DFT results

r²SCAN+rVV10 with HSE06 band edges predicts that cubic RbI(100) grown on tetragonal BiOI(001) (remark: this method missed its lab check) has an Ec(RbI) - Ec(BiOI) of 3.78 eV.

r²SCAN gives trigonal BaInIO₆ [P312, no. 149] an rms thermal displacement of O atoms parallel to c at 298 K of 0.110 angstrom and a u_rms of O perpendicular to c at 298 K of 0.101 angstrom.